Simulation summary

r²SCAN gives Ag2TiTe3 (C2/m) a compression modulus of 37 GPa.

r²SCAN gives the Mg-Ni-Sn compound MgNi2Sn2 (P-3m1) a compression modulus of 101 GPa.

r²SCAN+rVV10 gives Sc3Sb2S (P-3m1) a compression modulus of 81 GPa.

r²SCAN+rVV10 gives CoAl6Ge2 (P-62m) a compression modulus of 97 GPa.

r²SCAN+rVV10 gives HfMoTc (Cmcm) a compression modulus of 225 GPa.

r²SCAN+rVV10 predicts that LiGaSi2O6 clinopyroxene (C2/c) has a compression modulus of 134 GPa.

r²SCAN gives WRe3 (P-6m2) a compression modulus of 358 GPa.

r²SCAN+U gives zinc nickel oxide (ZnNi9O10) (P-1) a compression modulus of 211 GPa.

r²SCAN gives scandium iron boride (ScFe2B2) (Cmmm) a compression modulus of 161 GPa.

r²SCAN predicts that lanthanum indium nitride (LaIn3N4) (Cm) has a compression modulus of 118 GPa.

r²SCAN gives the Er-Rh-Zn compound Er3RhZn2 (P-3m1) a compression modulus of 87 GPa.

r²SCAN+U gives calcium manganese tin oxide (Ca2MnSnO6) (P21/c) a compression modulus of 178 GPa.

r²SCAN gives titanium niobium carbide (TiNb2C2) (R-3m) a compression modulus of 236 GPa.

r²SCAN predicts that NdMg5Bi4 (P-3m1) has a compression modulus of 42 GPa.

r²SCAN predicts that silver nickel palladium oxide (AgNiPd2O6) (C2/m) has a compression modulus of 80 GPa.

r²SCAN+rVV10 gives the Pr-Rh-In compound PrRhIn4 (Cmcm) a compression modulus of 82 GPa.